Task: estimate the SCAN result for a freestanding sheet of Bi3Sb3S4Te5 (P1) (2L) (remark: doubtful).
Answer: electron affinity 4.4 eV

Task: estimate the HISS+SOC result for Tl4ZrTe4(110) surface (C2/m) (film 8.1 angstroms in thickness).
Answer: electron affinity 3.4 eV

Task: estimate the GGA-PBEsol result for RbGeO6I(11-20) surface (P312) (film 5.1 angstroms in thickness).
Answer: electron affinity 4.8 eV

Task: estimate the HSE06 result for the (001) surface of YInO3 (Pnma) (10.9 Å film).
Answer: electron affinity 3.1 eV

Q: What does WC give for the (010) surface of Te (P212121) (8.5 Å film)?
A: The electron affinity is 4.3 eV.
Experimentally, Te (P3121) has an electron affinity of 4.6 eV.

Task: estimate the r²SCAN result for Na2HgF4(010) surface (C2/m) (film 6.8 angstroms in thickness).
Answer: electron affinity 3.9 eV

Task: estimate the mBEEF result for a (110) surface slab of zirconia (roughly 7 Å in thickness, outermost O sites occupied by S).
Answer: electron affinity 4.2 eV

Task: estimate the BEEF-vdW result for a freestanding sheet of Cu2ZrS3 (P21/m) (layer count 1).
Answer: electron affinity 4.9 eV

Task: estimate the HISS result for TlGaO2(010) surface (Ima2) (film 4.0 angstroms in thickness).
Answer: electron affinity 2.7 eV

Task: estimate the HISS result for ilmenite-type magnesium titanate(10-11) surface (film 16.7 angstroms in thickness).
Answer: electron affinity 2.0 eV

Q: What does HSE12 give for AlB2P2As(100) surface (I-4m2) (film 3.4 angstroms in thickness)?
A: The electron affinity is 3.5 eV.

Q: What does HSE06 give for the (100) surface of RbSrCl2Br (P4/mbm) (7.6 Å film)?
A: The electron affinity is 1.8 eV.

Task: estimate the HSE06 result for barium tellurate(001) surface (P21/c) (film 13.5 angstroms in thickness).
Answer: electron affinity 2.1 eV

Q: What does SCAN give for GaAlBAs3(100) surface (Imm2) (film 11.3 angstroms in thickness)?
A: The electron affinity is 4.7 eV.

Task: estimate the r²SCAN result for Al5PAsSb3(100) surface (Imm2) (film 8.4 angstroms in thickness).
Answer: electron affinity 4.1 eV

Task: estimate the GGA-PBEsol result for germanium(100) surface (P42/mnm) (H-capped slab of thickness 11.2 Å).
Answer: electron affinity 3.5 eV